Computed values

We ran r2SCAN on B2 MnRh ((110) biaxial strain, ε = +0.8%) and found that its lowest zone-center optical phonon frequency (negative if imaginary) is 223.1 cm-1.
When Mg2Cd2ZnTe5 [R3m] is calculated with PBEsol, the lowest zone-center optical phonon frequency (negative if imaginary) is 20.25 cm-1.
We ran PBEsol on cesium auride oxide [Pm-3m] and found that its lowest zone-center optical phonon frequency (negative if imaginary) is -46.28 cm-1.
We ran HSE06 on LuInOS [Cmme] and found that its lowest zone-center optical phonon frequency (negative if imaginary) is -127.7 cm-1.
We ran PBEsol on lutetium pyrogermanate [C2/m] and found that its lowest zone-center optical phonon frequency (negative if imaginary) is 28.48 cm-1, its average high-frequency dielectric constant is 3.588 and its static refractive index n(0) averaged over directions is 1.894.
When In3GaP4 [P3m1] is calculated with PBEsol, the lowest zone-center optical phonon frequency (negative if imaginary) is 44.72 cm-1.
When SrNa2SiS3Se [Cm] is calculated with PBEsol, the lowest zone-center optical phonon frequency (negative if imaginary) is 60.78 cm-1, the average high-frequency dielectric constant is 4.885 and the static refractive index n(0) averaged over directions is 2.210.
We ran PBEsol on LuZrGe [P4/nmm] and found that its lowest zone-center optical phonon frequency (negative if imaginary) is 77.88 cm-1, its phonon contribution to the basal-plane electrical resistivity at room temperature is 37.74 uOhm cm, its ρph(300 K) along c is 79.74 uOhm cm, its electron-phonon mass enhancement parameter λ is 0.445 and its electronic mean free path at room temperature is 4.011 nm.
We ran r2SCAN on ordered ScP0.25As0.75 [Cmmm] (ε_[010] = +3%, uniaxial) and found that its lowest zone-center optical phonon frequency (negative if imaginary) is 114.4 cm-1.
We ran HSE06 on MgHfCoGa [F-43m] (on the lattice of MgHfRhGa) and found that its lowest zone-center optical phonon frequency (negative if imaginary) is 150.8 cm-1.
We ran BEEF-vdW on BaLa3 [P4/mmm] and found that its lowest zone-center optical phonon frequency (negative if imaginary) is 36.89 cm-1.
When InAl3Ga3P4Sb3 [Cm] ((001) biaxial strain, ε = -1.5%) is calculated with PBEsol, the lowest zone-center optical phonon frequency (negative if imaginary) is 21.90 cm-1.
When GaAl2P3 [Immm] (constrained to the GaAl2As3 lattice) is calculated with HSE06, the lowest zone-center optical phonon frequency (negative if imaginary) is -74.96 cm-1.
We ran HSE06 on Sm2ZnIn [P4/mmm] (remark: doubtful: the cells may be in different spin or electronic states, so their differences needn't come from the stated change) and found that its lowest zone-center optical phonon frequency (negative if imaginary) is -94.99 cm-1.
When NaLi2BrI2 [I4/mmm] (P = 3 GPa) is calculated with r2SCAN+D3(BJ), the lowest zone-center optical phonon frequency (negative if imaginary) is 51.05 cm-1, the average high-frequency dielectric constant is 3.691, the static refractive index n(0) averaged over directions is 1.921 and the linear birefringence (e-ray index minus o-ray index) is -0.023.
When Pb3SnSSe3 [Cm] is calculated with HSE06, the lowest zone-center optical phonon frequency (negative if imaginary) is 20.66 cm-1.
We ran LDA on SrNiSeO6 [P312] (P = 6 GPa) and found that its lowest zone-center optical phonon frequency (negative if imaginary) is 147.4 cm-1.
When Ca2NiPtGa [Imm2] (P = 4.5 GPa) is calculated with MACE-MPA-0 (machine-learned potential), the lowest zone-center optical phonon frequency (negative if imaginary) is 93.79 cm-1.
We ran PBEsol on Zr3Pt2PdZn3 [P-62m] and found that its lowest zone-center optical phonon frequency (negative if imaginary) is 97.46 cm-1.
We ran GAM on LiRhIn2 [Fm-3m] and found that its lowest zone-center optical phonon frequency (negative if imaginary) is 148.3 cm-1.
When CaPtLi2 [P4/mmm] (on the lattice of CaPtAu2) is calculated with r2SCAN, the lowest zone-center optical phonon frequency (negative if imaginary) is -72.57 cm-1.
We ran CHGNet 0.3.0 (machine-learned potential) on Ti4Ni4In2BiSb [I-4] and found that its lowest zone-center optical phonon frequency (negative if imaginary) is 47.99 cm-1.
When NaLuAs2O6 [R3] is calculated with PBEsol, the lowest zone-center optical phonon frequency (negative if imaginary) is -75.52 cm-1, the average high-frequency dielectric constant is 5.215 and the static refractive index n(0) averaged over directions is 2.284.
We ran r2SCAN on Mg2Cd3STe4 [R3m] and found that its lowest zone-center optical phonon frequency (negative if imaginary) is 22.01 cm-1.
We ran HSE06 on BaRh2Sn [R-3m] (ε_[0001] = +1.5%, uniaxial) and found that its lowest zone-center optical phonon frequency (negative if imaginary) is 55.53 cm-1.
We ran r2SCAN on Sr2Ca2AsS2Cl [Imm2] and found that its lowest zone-center optical phonon frequency (negative if imaginary) is 85.77 cm-1, its average high-frequency dielectric constant is 5.031 and its static refractive index n(0) averaged over directions is 2.243.
When CsAcSeTe [R3m] (ε_[0001] = -2.4%, uniaxial) is calculated with r2SCAN, the lowest zone-center optical phonon frequency (negative if imaginary) is 51.12 cm-1.
We ran r2SCAN on Pt2AuAl [P4/mmm] and found that its lowest zone-center optical phonon frequency (negative if imaginary) is 91.94 cm-1.
We ran PET-OMat-S (machine-learned potential) on ScPtF6 [P-1] and found that its lowest zone-center optical phonon frequency (negative if imaginary) is 90.32 cm-1.
We ran PBEsol on MgLa2O4 [Imma] and found that its lowest zone-center optical phonon frequency (negative if imaginary) is -118.4 cm-1, its average high-frequency dielectric constant is 4.330 and its static refractive index n(0) averaged over directions is 2.081.
We ran HSE06+D3(BJ) on CdI2-type titanium ditelluride and found that its lowest zone-center optical phonon frequency (negative if imaginary) is 113.5 cm-1.
We ran r2SCAN on PdInBi [P63mc] and found that its lowest zone-center optical phonon frequency (negative if imaginary) is 35.82 cm-1.